First-principles data

Q: What does GGA-PBEsol give for LiClF4 (I-4, #82)?
A: The max. Γ phonon freq. (computed cell) is 595.2 1/cm.

Q: What does N12 give for chalcopyrite-type ZnSnSb2?
A: The max. Γ phonon freq. (computed cell) is 194.4 1/cm.

Q: What does GGA-PBEsol give for ZnAl2SeS3 (Cm)?
A: The max. Γ phonon freq. (computed cell) is 458.8 1/cm and the formation energy referenced to the P-42m phases of ZnAl2Se4 and ZnAl2S4 is 4.406 meV per atom.

Q: What does SevenNet-l3i5 (machine-learned potential) give for Sn2Bi2Te2S3 (Cm, #8)?
A: The max. Γ phonon freq. (computed cell) is 211.8 1/cm.

Task: estimate the SevenNet-0 (machine-learned potential) result for C3Si5 (I-42m).
Answer: max. Γ phonon freq. (computed cell) 650.2 1/cm

Q: What does GGA-PBEsol give for tetragonal SrMoO4?
A: The max. Γ phonon freq. (computed cell) is 887.1 1/cm.

Q: What does r²SCAN give for Tl2TeS4 (I4/m, #87)?
A: The max. Γ phonon freq. (computed cell) is 317.7 1/cm.

Task: estimate the r²SCAN result for Ca2SnSe2S (Imm2).
Answer: max. Γ phonon freq. (computed cell) 230.9 1/cm and formation energy referenced to the Immm phases of Ca2SnS3 and Ca2SnSe3 7.601 meV per atom

Q: What does GGA-PBEsol give for CsKAu2Se2 (Amm2, #38)?
A: The max. Γ phonon freq. (computed cell) is 236.0 1/cm.

Task: estimate the r²SCAN result for ordered Si0.75Ge0.25O2 (P1, #1).
Answer: max. Γ phonon freq. (computed cell) 1182 1/cm and formation energy referenced to the C2 phases of GeO2 and SiO2 5.897 meV per atom

Q: What does r²SCAN give for ScInAlGaN4 (Cm, #8)?
A: The max. Γ phonon freq. (computed cell) is 680.8 1/cm.

Task: estimate the r²SCAN result for Ag2H6N2IBr (Pm, #6).
Answer: max. Γ phonon freq. (computed cell) 3509 1/cm and formation energy referenced to the P21/m phases of AgH3NBr and AgH3NI 3.432 meV per atom

Q: What does SevenNet-l3i5 (machine-learned potential) give for PdAu4Sn (P-1)?
A: The max. Γ phonon freq. (computed cell) is 127.0 1/cm.

Task: estimate the HSE06 result for Ba4Zn2AsP3 (Cm, #8).
Answer: max. Γ phonon freq. (computed cell) 269.3 1/cm and formation energy referenced to the Ibam phases of Ba2ZnAs2 and Ba2ZnP2 1.871 meV per atom

Task: estimate the PET-OMat-S (machine-learned potential) result for YNi2Ge2 (Fmmm, #69).
Answer: max. Γ phonon freq. (computed cell) 263.8 1/cm

Q: What does PET-OMat-S (machine-learned potential) give for LaZn2 (P6/mmm)?
A: The max. Γ phonon freq. (computed cell) is 161.7 1/cm.

Q: What does r²SCAN give for GaIn2B2N5 (Cm, #8)?
A: The max. Γ phonon freq. (computed cell) is 938.7 1/cm.

Q: What does r²SCAN give for NaNbO3 (R3m, #160)?
A: The max. Γ phonon freq. (computed cell) is 949.3 1/cm.

Q: What does HISS give for Y6WO12 (R-3, #148)?
A: The max. Γ phonon freq. (computed cell) is 847.0 1/cm.

Task: estimate the MACE-MPA-0 (machine-learned potential) result for Cs3RbC4N4 (Fmm2, #42).
Answer: max. Γ phonon freq. (computed cell) 2127 1/cm and formation energy referenced to the Pmmn phases of RbCN and CsCN 3.119 meV per atom

Q: What does r²SCAN give for Ag2GeTe2S (Cmc21)?
A: The max. Γ phonon freq. (computed cell) is 313.7 1/cm and the formation energy referenced to the Cmc21 phases of Ag2GeS3 and Ag2GeTe3 is 33.3 meV per atom.

Task: estimate the PET-OMat-S (machine-learned potential) result for Mn3CoNi2 (P4/mmm).
Answer: max. Γ phonon freq. (computed cell) 273.7 1/cm

Q: What does r²SCAN give for Hf2SnGeO8 (I-4m2)?
A: The max. Γ phonon freq. (computed cell) is 890.5 1/cm and the formation energy referenced to the I41/amd phases of HfGeO4 and HfSnO4 is 11.26 meV per atom.

Task: estimate the r²SCAN result for ZrSnO4 (I4_1/a, #88).
Answer: max. Γ phonon freq. (computed cell) 724.8 1/cm

Task: estimate the PET-OMat-S+D3(BJ) (machine-learned potential) result for Ba2SH2 (I4/mmm, #139).
Answer: max. Γ phonon freq. (computed cell) 920.9 1/cm

Q: What does GGA-PBEsol give for InN (F-43m)?
A: The max. Γ phonon freq. (computed cell) is 560.5 1/cm.

Task: estimate the LDA result for K2InGaH4 (Amm2).
Answer: max. Γ phonon freq. (computed cell) 1607 1/cm and formation energy referenced to the Cmcm phases of KGaH2 and KInH2 5.400 meV per atom

Q: What does r²SCAN give for Cs2LiAg3Cl4I2 (P1, #1)?
A: The max. Γ phonon freq. (computed cell) is 437.3 1/cm and the formation energy referenced to the P21/m phases of CsLi2Cl2I and CsAg2Cl2I is 5.894 meV per atom.

Task: estimate the SevenNet-0 (machine-learned potential) result for Hf2TiN2 (C2/m, #12).
Answer: max. Γ phonon freq. (computed cell) 636.5 1/cm

Q: What does PET-OMat-S (machine-learned potential) give for Rb2TaF4 (I4/mmm, #139) (lattice fixed to that of Rb2VF4)?
A: The max. Γ phonon freq. (computed cell) is 504.9 1/cm.

Q: What does HSE06 give for MgCdSi2Sb2As2 (C2, #5)?
A: The max. Γ phonon freq. (computed cell) is 372.4 1/cm and the formation energy referenced to the I-4 phases of MgCdSi2As4 and MgCdSi2Sb4 is 25.42 meV per atom.

Task: estimate the rigid-ion Morse (force field) result for Mg2NiO3 (Immm) (-1.5% uniaxial strain along [100], other dimensions held).
Answer: max. Γ phonon freq. (computed cell) 716.6 1/cm, E(ε) − E(0) 2.185 meV per atom and uniaxial normal stress (compression negative) -5.050 GPa